Calculated properties

Sn6Pt5Mg4 [Cm, no. 8], V_Mg (q = 0) (site 4 of 4), periodic cell with 45 atoms | PBEsol | DOS near E_F (about ±0.4 eV) 0.416 states/eV per atom
SnGeSeTe(11-20) [R3m, no. 160], thickness t = 6.3 Å | WC (remark: doubtful: it includes the strain energy of another functional's geometry) | surface formation energy 0.42 J/m²
Fe3Si [Fm-3m], Zr substituting for Fe (next to 4 Fe and 4 Si), 1 in 24 | r²SCAN | DOS near E_F (about ±0.4 eV) 0.670 states/eV per atom | spin polarization around the Fermi energy -44.67 % | total magnetic moment per cell 51.91 Bohr magnetons | maximum site-projected spin moment 2.767 Bohr magnetons
MoVSi2Ge2 [Aem2, no. 39] | PET-OMat-S (machine-learned potential) | formation energy from the elements -0.26 eV/atom
Fe3Pt2Ni [P4/mmm] | PBEsol | a 2.644 angstrom | cell length c 10.82 angstrom | mass density 13.53 g/cc | nearest-neighbor distance averaged over all atoms 2.567 angstrom | shortest interatomic distance 2.489 angstrom
PbBi2Po4 [R-3m], sheet, 1 layer | LDA | electron band mass 0.05 m_e
Ni6Pd [R-3m, no. 166] | r²SCAN | DOS near E_F (about ±0.4 eV) 1.195 states/eV per atom | spin polarization around the Fermi energy -74.50 % | maximum site-projected spin moment 0.802 Bohr magnetons
Hg3Cd3S5Te [Cm, no. 8], V_S (q = 0) (site 3 of 3), periodic cell with 36 atoms | PBEsol | average nearest-neighbor outward relaxation at the defect site -0.279 angstrom | maximum displacement of a host atom from its unrelaxed position 0.743 angstrom